Within HSEsol, ScCrO3 in R3c (spins ferromagnetic) is found to have a magnetic moment of 0.6 μB per atom.

Within PBE+D3(BJ), VMoSSeTe$_2$ in P3m1 (under 0.5 GPa) is found to have a magnetic moment of 0.1 μB per atom.

CdCoGaO$_4$ in Pnma was studied in PBE+U, where its magnetic moment equals 0.0 μB per atom.

Within PBE+U, Cs2Cr4O9 in P42/m is found to have a magnetic moment of 0.5 μB per atom.

Within PBE, hcp Tm in P6$_3$/mmc (ε_[11$\bar{2}$0] = -3%, uniaxial) is found to have a magnetic moment of 1.1 μB per atom. In the lab, unstrained Tm (P63/mmc) shows a saturation moment per atom of 7.14 μB.

Within PW91, B2 FeCo in Pm-3m is found to have a magnetic moment of 2.2 μB per atom. When it is measured, the saturation moment per atom is 2.5 μB (ordered CsCl type, 298 K, atomically ordered, approximate value).

Within PBE, TiBiFe2O6 in R3 is found to have a magnetic moment of 0.0 μB per atom.

CrNbN$_2$ in P4/mmm was studied in PW91, where its magnetic moment equals 0.6 μB per atom.